HNMe2 adsorbed on bare Mo(110) (non-dissociative adsorption, θ = 0.89 nm⁻²) was studied in vdW-DF2, where its closest bonding distance of adsorbate N to surface Mo equals 2.45 Å.